- glassy GeSe, one N2 molecule, at one cell's bottleneck, in a ring of 8 Ge and 5 Se atoms, centred 2.01 Å from the nearest atom of the undisturbed glass, closest contact N to Se 2.78 Å: r2SCAN+rVV10 (remark: not checked against measurements; a learned potential made the glass; the barrier is only a lower bound for its path; a lower path may be missing; the top is approximate, as no saddle converged) activation energy for permeation, from the gas phase to the top of the easiest path through the glass 1.47 eV, diffusion barrier (highest point on the lowest-barrier path through the glass, relative to the lowest-energy site) 1.67 eV, ΔZPE (permeation barrier) 0.04 eV
- amorphous TiSi2O6, one Ar atom, at one cell's bottleneck, in a ring of 3 Ti, 3 Si and 6 O atoms, centred 2.11 Å from the nearest atom of the undisturbed glass, closest contact Ar to O 2.64 Å: rev-vdW-DF2 on r2SCAN+rVV10 geometries (remark: not checked against measurements; a learned potential made the glass) activation energy for permeation, from the gas phase to the top of the easiest path through the glass 1.63 eV, diffusion barrier (highest point on the lowest-barrier path through the glass, relative to the lowest-energy site) 1.87 eV
- amorphous WO3, one He atom: PBE0-D3(BJ) on r2SCAN+rVV10 geometries (remark: not checked against measurements; a learned potential made the glass; its cells are open ones, with large voids; in some cells the top is approximate, as no saddle converged, or the barrier is only a lower bound for its path, or a lower path may be missing) median permeation barrier over 3 cells (highest point on the lowest-barrier path through the glass, relative to the free gas) -0.02 eV
- amorphous Hf2Si2O5N2, one triplet O2 molecule, at one cell's bottleneck, in a ring of 2 Hf, 4 Si, 2 N and 4 O atoms, centred 1.84 Å from the nearest atom of the undisturbed glass, closest contact O to O 2.32 Å: r2SCAN on r2SCAN+rVV10 geometries (remark: not checked against measurements; a learned potential made the glass; the search can miss sites where the gas takes an electron or reacts; for the intact gas, which may also react with the glass) activation energy for permeation, from the gas phase to the top of the easiest path through the glass 2.72 eV
- glassy Ta₃N₅, one He atom: r2SCAN on r2SCAN+rVV10 geometries (remark: not checked against measurements; a learned potential made the glass) median permeation barrier over 5 cells (highest point on the lowest-barrier path through the glass, relative to the free gas) 1.81 eV
- glassy Al₃O₃N, one Ne atom, at one cell's bottleneck, in a ring of 5 Al, 1 N and 4 O atoms, centred 1.61 Å from the nearest atom of the undisturbed glass, closest contact Ne to O 2.12 Å: PBE0-D3(BJ) on r2SCAN+rVV10 geometries (remark: not checked against measurements; a learned potential made the glass) activation energy for permeation, from the gas phase to the top of the easiest path through the glass 3.09 eV, diffusion barrier (highest point on the lowest-barrier path through the glass, relative to the lowest-energy site) 2.84 eV
- glassy Zr₂Al₂O₇, one Ne atom: r2SCAN on r2SCAN+rVV10 geometries (remark: not checked against measurements; a learned potential made the glass; in some cells counted from a lower form of the glass) median permeation barrier over 5 cells (highest point on the lowest-barrier path through the glass, relative to the free gas) 2.98 eV, median percolation barrier for diffusion through 5 glass cells, each measured from its deepest site 2.46 eV
- glassy GeO₂, one N2 molecule, at one cell's bottleneck, in a ring of 7 Ge and 7 O atoms, centred 2.38 Å from the nearest atom of the undisturbed glass, closest contact N to O 2.70 Å: r2SCAN+rVV10 (remark: not checked against measurements; a learned potential made the glass) activation energy for permeation, from the gas phase to the top of the easiest path through the glass 0.43 eV, diffusion barrier (highest point on the lowest-barrier path through the glass, relative to the lowest-energy site) 0.71 eV, ΔZPE (permeation barrier) 0.04 eV
- amorphous InGaZnO4, one Ar atom, at one cell's bottleneck, centred 1.95 Å from the nearest atom of the undisturbed glass, closest contact Ar to O 2.51 Å: rev-vdW-DF2 on r2SCAN+rVV10 geometries (remark: not checked against measurements; a learned potential made the glass; bonds of the glass change; the gas only turns or shifts at the saddle; the barrier is only a lower bound for its path; a lower path may be missing; the top is approximate, as no saddle converged) activation energy for permeation, from the gas phase to the top of the easiest path through the glass 3.79 eV, diffusion barrier (highest point on the lowest-barrier path through the glass, relative to the lowest-energy site) 2.13 eV
- organosilicate glass (SiCOH) with one methyl group to each Si (modelled as Si22C22O33H66), one NO molecule, at one cell's bottleneck, centred 1.57 Å from the nearest atom of the undisturbed glass, closest contact N to H 2.27 Å: rev-vdW-DF2 on r2SCAN+rVV10 geometries (remark: not checked against measurements; the glass is a bond-switching model; the search can miss sites where the gas takes an electron or reacts; what the saddle joins is unconfirmed; the top is approximate, as no saddle converged) activation energy for permeation, from the gas phase to the top of the easiest path through the glass 0.41 eV, diffusion barrier (highest point on the lowest-barrier path through the glass, relative to the lowest-energy site) 0.63 eV
- glassy As₂Se₃, one He atom: PBE0-D3(BJ) on r2SCAN+rVV10 geometries (remark: not checked against measurements; a learned potential made the glass; in some cells a lower path may be missing, or the top is approximate, as no saddle converged) median permeation barrier over 5 cells (highest point on the lowest-barrier path through the glass, relative to the free gas) 0.42 eV, median percolation barrier for diffusion through 5 glass cells, each measured from its deepest site 0.42 eV
- Si₄₄O₆₆ model of amorphous SiOₓ with x = 1.5, one He atom: r2SCAN+rVV10 (remark: not checked against measurements; the glass is a bond-switching model) median permeation barrier over 5 cells (highest point on the lowest-barrier path through the glass, relative to the free gas) 0.17 eV, E_perm incl. ZPE (top of easiest path through the glass vs. free gas, median of 5 cells) 0.21 eV, median percolation barrier for diffusion through 5 glass cells, each measured from its deepest site 0.22 eV, ZPVE-corrected diffusion energy barrier (top of the easiest percolation path through the glass, lowest-energy site taken as zero, median over 5 cells) 0.24 eV
- glassy LaAlO₃, one H2 molecule, at one cell's bottleneck, in a ring of 2 Al, 2 La and 4 O atoms, centred 1.13 Å from the nearest atom of the undisturbed glass, closest contact H to O 1.87 Å: rev-vdW-DF2 on r2SCAN+rVV10 geometries (remark: not checked against measurements; a learned potential made the glass; bonds of the glass change; for the intact gas, which may also react with the glass) activation energy for permeation, from the gas phase to the top of the easiest path through the glass 1.29 eV
- borosilicate glass with four B to 15 Si (modelled as Si30B8O72), one H2O molecule, at one cell's bottleneck, centred 2.09 Å from the nearest atom of the undisturbed glass, closest contact H to O 1.78 Å: PBE0-D3(BJ) on r2SCAN+rVV10 geometries (remark: not checked against measurements; the glass is a bond-switching model; what the saddle joins is unconfirmed; the barrier is only a lower bound for its path; a lower path may be missing) activation energy for permeation, from the gas phase to the top of the easiest path through the glass 0.19 eV, diffusion barrier (highest point on the lowest-barrier path through the glass, relative to the lowest-energy site) 0.65 eV
- amorphous GeSe2, one CO molecule, at one cell's bottleneck, centred 2.44 Å from the nearest atom of the undisturbed glass, closest contact C to Se 2.56 Å: r2SCAN+rVV10 (remark: not checked against measurements; a learned potential made the glass; a lower path may be missing) activation energy for permeation, from the gas phase to the top of the easiest path through the glass 0.79 eV, ΔZPE (permeation barrier) 0.04 eV
- glassy MgAl₂O₄, one Kr atom, at one cell's bottleneck, in a ring of 4 Al, 2 Mg and 6 O atoms, centred 1.55 Å from the nearest atom of the undisturbed glass, closest contact Kr to Al 2.59 Å: rev-vdW-DF2 on r2SCAN+rVV10 geometries (remark: not checked against measurements; a learned potential made the glass; bonds of the glass change; a lower path may be missing) activation energy for permeation, from the gas phase to the top of the easiest path through the glass 5.21 eV, diffusion barrier (highest point on the lowest-barrier path through the glass, relative to the lowest-energy site) 4.16 eV
- amorphous Sc2O3, one He atom, at one cell's bottleneck, in a ring of 5 Sc and 5 O atoms, centred 1.62 Å from the nearest atom of the undisturbed glass, closest contact He to O 2.03 Å: r2SCAN on r2SCAN+rVV10 geometries (remark: not checked against measurements; a learned potential made the glass; bonds of the glass change) activation energy for permeation, from the gas phase to the top of the easiest path through the glass 1.76 eV, diffusion barrier (highest point on the lowest-barrier path through the glass, relative to the lowest-energy site) 1.16 eV
- glassy Na₂Si₂O₅, one N2 molecule, at one cell's bottleneck, in a ring of 2 Na, 4 Si and 6 O atoms, centred 2.23 Å from the nearest atom of the undisturbed glass, closest contact N to Na 2.44 Å: rev-vdW-DF2 on r2SCAN+rVV10 geometries (remark: not checked against measurements; a learned potential made the glass) activation energy for permeation, from the gas phase to the top of the easiest path through the glass 1.46 eV, diffusion barrier (highest point on the lowest-barrier path through the glass, relative to the lowest-energy site) 1.71 eV
- Si-rich a-SiN:H with 13 at.% H (Si₅₂N₅₆H₁₆ model), one Ar atom: r2SCAN on r2SCAN+rVV10 geometries (remark: not checked against measurements; the glass is a bond-switching model) median permeation barrier over 5 cells (highest point on the lowest-barrier path through the glass, relative to the free gas) 5.67 eV, median percolation barrier for diffusion through 5 glass cells, each measured from its deepest site 5.11 eV
- glassy CaMgSi₂O₆, one H2 molecule, at one cell's bottleneck, in a ring of 1 Mg, 4 Si and 5 O atoms, centred 1.88 Å from the nearest atom of the undisturbed glass, closest contact H to Mg 1.98 Å: r2SCAN on r2SCAN+rVV10 geometries (remark: not checked against measurements; a learned potential made the glass; bonds of the glass change; a lower path may be missing) activation energy for permeation, from the gas phase to the top of the easiest path through the glass 1.07 eV, diffusion barrier (highest point on the lowest-barrier path through the glass, relative to the lowest-energy site) 0.95 eV
- glassy ZnSnO₃, one Ne atom, at one cell's bottleneck, in a ring of 4 Sn, 1 Zn and 5 O atoms, centred 1.63 Å from the nearest atom of the undisturbed glass, closest contact Ne to O 2.20 Å: rev-vdW-DF2 on r2SCAN+rVV10 geometries (remark: not checked against measurements; a learned potential made the glass; the energy may include a settling of the glass) activation energy for permeation, from the gas phase to the top of the easiest path through the glass 2.20 eV
- glassy HfO₂, one triplet O2 molecule, at the bottleneck in one periodic cell, closest contact 2.11 Å between O of the gas and O of the glass, opening centred 1.52 Å from the nearest atom of the undisturbed structure: r2SCAN on r2SCAN+rVV10 geometries (remark: not checked against measurements; a learned potential made the glass; bonds of the glass change; the search can miss sites where the gas takes an electron or reacts; for the intact gas, which may also react with the glass; the gas only turns or shifts at the saddle; the gas is partly an ion, which semilocal DFT favours; some of the gas's spin passes to the glass; a lower path may be missing) activation energy for permeation, from the gas phase to the top of the easiest path through the glass 4.18 eV, diffusion barrier (highest point on the lowest-barrier path through the glass, relative to the lowest-energy site) 2.09 eV
- glassy La₂Si₂O₇, one triplet O2 molecule: r2SCAN on r2SCAN+rVV10 geometries (remark: not checked against measurements; a learned potential made the glass; the search can miss sites where the gas takes an electron or reacts; in some cells one of the path's saddles is unconfirmed, so the barrier may be too low, or a lower path may be missing, or the barrier is only a lower bound for its path) median permeation barrier over 5 cells (highest point on the lowest-barrier path through the glass, relative to the free gas) 2.09 eV, median percolation barrier for diffusion through 5 glass cells, each measured from its deepest site 1.72 eV
- glassy Ta₂O₅, one Kr atom, at one cell's bottleneck, in a ring of 8 Ta and 8 O atoms, centred 1.63 Å from the nearest atom of the undisturbed glass, closest contact Kr to O 2.58 Å: r2SCAN on r2SCAN+rVV10 geometries (remark: not checked against measurements; a learned potential made the glass; bonds of the glass change) activation energy for permeation, from the gas phase to the top of the easiest path through the glass 4.08 eV, diffusion barrier (highest point on the lowest-barrier path through the glass, relative to the lowest-energy site) 3.21 eV